Computed values

We ran r2SCAN+U+rVV10 on BiCl6NaV (P-31c, #163) and found that its effective density of states in the valence band at 300 K is 3.6e+20 cm^-3, its spacing between the uppermost valence band and the next one of like spin is 0.00 eV and its energy distance to the opposite-spin VBM is 1.93 eV.
When Li3O12Pa4Rb (Im-3, #204) is calculated with DFT (r2SCAN), the energy separation between the two highest valence bands is 0.00 eV.
We ran DFT (r2SCAN) on Cu10SrY (Pmmm, #47) and found that its width of the hyperbolic frequency range is 0.00 eV and its average interband dielectric loss factor ε″ over the 800–2500 nm band is 35.
When Fr3K(SeO3)2 (P-3m1) is calculated with DFT (r2SCAN), the cell volume per atom is 24.4 Å^3/atom.